Calculated properties

At the r2SCAN+rVV10 level, AuGaTe3 in P-1 shows an incompressibility of 24 GPa.
According to DFT-r2SCAN, LaZrAl<sub>4</sub> in F-43m, No. 216 has an incompressibility of 90 GPa.
According to DFT-r2SCAN, BaCrS<sub>2</sub> in P4/nmm, No. 129 has a magnetic moment of 0.00 μ_B/atom.
According to r2SCAN shifted to the HSE06 gap, Zn<sub>2</sub>SiF<sub>8</sub> in C2/m, No. 12 has a photon energy hν at the 1 per micron onset of direct absorption of 8.05 eV, a calculated offset of the absorption onset above the band gap of 0.82 eV, a photon energy hν at the 10 per micron onset of direct absorption of 8.80 eV, an absorption coefficient at 589 nm from direct transitions of 0.00 per μm and an ideal solar cell efficiency η (thickness L = 0.5 μm, direct absorption) of 0.0 %.